## Ag2Al5(11-20) in R-3m, 4.3 Å film
r2SCAN meta-GGA results
remark: doubtful: the cells may differ in a second way, such as a distortion that only some of them made, so their differences needn't come from the stated change
DOS near EF (about ±0.2 eV): 0.315 states/eV per atom

## Ta2NbCN2(010) in Amm2, 18.2 Å film
DFT-LDA results
DOS near EF (about ±0.2 eV): 0.395 states/eV per atom

## CaZn2Sb2 in P-3m1
DFT-LDA results
DOS near EF (about ±0.2 eV): 0.055 states/eV per atom

## VCo2Al(110) in Fm-3m, 4.0 Å film
WC results
DOS near EF (about ±0.2 eV): 1.242 states/eV per atom
maximum spin magnetic moment on a single atom: 0.009 Bohr magnetons

## VSnS2Se2 in Pm, 2D form, 1 layer
PBE+D3(BJ) results
DOS near EF (about ±0.2 eV): 0.460 states/eV per atom

## WMoN2(11-20) in P-6m2, 8.5 Å film
r2SCAN+rVV10 results
DOS near EF (about ±0.2 eV): 0.437 states/eV per atom

## Ni4InSb(11-20) in P-6m2, 4.2 Å film
DFT-LDA results
DOS near EF (about ±0.2 eV): 1.067 states/eV per atom

## CSi3(11-20) in R3m, 6.6 Å film
DFT (PBE) results
DOS near EF (about ±0.2 eV): 0.322 states/eV per atom

## AgCuAl2(100) in Imm2, 8.7 Å film
PW91 results
DOS near EF (about ±0.2 eV): 0.385 states/eV per atom

## Ti in P6/mmm
DFT (PBEsol) results
DOS near EF (about ±0.2 eV): 0.949 states/eV per atom
mean magnitude of the group velocity on the Fermi surface: 2.322 10⁵ m/s

## 4H-Au(0001), 4.8 Å film
DFT (PBE) results
remark: doubtful
DOS near EF (about ±0.2 eV): 0.295 states/eV per atom

## Ti2SiGe(010) in C2/m, 3.6 Å film
r2SCAN+SOC results
DOS near EF (about ±0.2 eV): 1.183 states/eV per atom

## SrHg(110) in Pm-3m, 14.2 Å film
DFT (PBE) results
remark: doubtful
DOS near EF (about ±0.2 eV): 0.724 states/eV per atom

## MnAuZn2 in P4/mmm
DFT-LDA results
DOS near EF (about ±0.2 eV): 0.455 states/eV per atom
mean magnitude of the group velocity on the Fermi surface: 5.353 10⁵ m/s
degree of spin polarisation around EF: -38.36 %
maximum spin magnetic moment on a single atom: 2.679 Bohr magnetons

## VOCl in Pmmn, 2D form, 2 layers
PBE+D3(BJ) results
DOS near EF (about ±0.2 eV): 0.745 states/eV per atom
degree of spin polarisation around EF: 100 %
maximum spin magnetic moment on a single atom: 1.881 Bohr magnetons

## FeB-type TiSi in Pnma
BLYP results
DOS near EF (about ±0.2 eV): 0.356 states/eV per atom